When tetragonal BaCo4O5 [I-4] is calculated with r²SCAN, the enthalpy of formation is -1.42 eV atom⁻¹.

When hexagonal BaLa4O13Si3 [P6_3] is calculated with r²SCAN, the enthalpy of formation is -3.54 eV atom⁻¹.

When Cu3HfO5 [C2] is calculated with r²SCAN, the enthalpy of formation is -1.70 eV atom⁻¹.

We ran r²SCAN on monoclinic As2FePdSe2 [P2_1] and found that its enthalpy of formation is -0.31 eV atom⁻¹.

When triclinic AuOSc [P-1] is calculated with r²SCAN, the enthalpy of formation is -2.35 eV atom⁻¹.

We ran r²SCAN on tetragonal lithium tetrachloroaluminate [I-4] and found that its enthalpy of formation is -1.91 eV atom⁻¹.

When triclinic CrCuO4Ti [P-1] is calculated with r²SCAN+U, the enthalpy of formation is -2.37 eV atom⁻¹.

We ran r²SCAN on MgB4ON4 [P3m1] and found that its enthalpy of formation is -1.44 eV atom⁻¹.

When orthorhombic Cl3KSr [Pnma] (spin-paired calculation) is calculated with r²SCAN+U, the enthalpy of formation is -2.58 eV atom⁻¹.

We ran r²SCAN on hexagonal AgCCu [P6_3/mmc] and found that its enthalpy of formation is 0.30 eV atom⁻¹.

We ran r²SCAN on orthorhombic ordered Sn0.25Ge0.75O2 [Immm] and found that its enthalpy of formation is -1.79 eV atom⁻¹.

We ran r²SCAN on Mn2Ga6P [Cmm2] and found that its enthalpy of formation is -0.19 eV atom⁻¹.

We ran r²SCAN+rVV10 on orthorhombic O6SbScTi [Pna2_1] and found that its enthalpy of formation is -2.87 eV atom⁻¹.

When monoclinic PbW3 [C2/m] is calculated with r²SCAN, the enthalpy of formation is 0.07 eV atom⁻¹.

Experiment gives InF3 (R-3c) a formation enthalpy of -3.081 eV/atom. When rhombohedral indium fluoride [R-3c] is calculated with r²SCAN, the enthalpy of formation is -2.81 eV atom⁻¹.

We ran r²SCAN on rhombohedral Al2Cu8O7 [R-3m] (spin-paired calculation) and found that its enthalpy of formation is -1.26 eV atom⁻¹.

When Y2PtSe4 [P21/m] is calculated with r²SCAN+rVV10, the enthalpy of formation is -1.58 eV atom⁻¹.

We ran r²SCAN+U on monoclinic CuNiO2 [C2/m] and found that its enthalpy of formation is -0.94 eV atom⁻¹.

We ran r²SCAN on LaTiVN4 [P21/c] and found that its enthalpy of formation is -1.48 eV atom⁻¹.

We ran r²SCAN+D4 on triclinic C20H2O10N20Se18 [P-1] and found that its enthalpy of formation is 0.17 eV atom⁻¹.

When monoclinic Nb2O5Zr [C2/m] is calculated with r²SCAN, the enthalpy of formation is -2.82 eV atom⁻¹.

We ran r²SCAN+rVV10 on Cr2SnTe5 [P3m1] and found that its enthalpy of formation is -0.31 eV atom⁻¹.

We ran r²SCAN on monoclinic InOTi [C2] and found that its enthalpy of formation is -1.83 eV atom⁻¹.

We ran r²SCAN on orthorhombic GePt2Ti [Pmm2] and found that its enthalpy of formation is -0.78 eV atom⁻¹.